First-principles data

| formula | space group | case | method | remark | Voronoi atomic spin population ρ [electrons] |
|---|---|---|---|---|---|
| diamond cubic Si | Fd-3m | In on Si's site next to Se on Si's site, charge 0, spin 1/2, about C3v symmetry, nucleus: Si with 4 Si at 2.35 to 2.36 Å, 5.82 Å from the atom with the most spin, mean of 6 alike | DD-PBE0 on HSE06 geometries | probably depends on the cell's size | 0.008 |
| monoclinic HfO2 | - | W–C complex (W_Hf–C_O), charge -2, spin 1, on the O site with 4 Hf at a mean 2.20 Å, about C1 symmetry, nucleus: Hf with 6 O at 2.06 to 2.28 Å and 1 C at 2.17 Å, 3.24 Å from the atom with the most spin | PBEsol on HSE06 geometries | - | 0.048 |
| 4H-SiC | P63mc, no. 186 | O–Mg complex (O_i–Mg_Si), 4H polytype, charge +1, spin 1/2, on the quasi-cubic site of Si, about C1 symmetry, nucleus: Si with 4 C at 1.86 to 1.90 Å, 1.87 Å from the atom with the most spin | DD-PBE0 on HSE06 geometries | - | 0.005 |
| ordered Hf0.5Zr0.5O2 | Pc, no. 7 | Ta–Sr complex (Ta_Hf–Sr_Hf), polar orthorhombic phase, Hf and Zr in alternate (001) planes, charge 0, spin 1/2, about C1 symmetry, nucleus: Sr with 8 O at 2.32 to 3.05 Å, part of the defect, 2.33 Å from the atom with the most spin | DD-PBE0 on HSE06 geometries | this charge is never the stable one | 0.021 |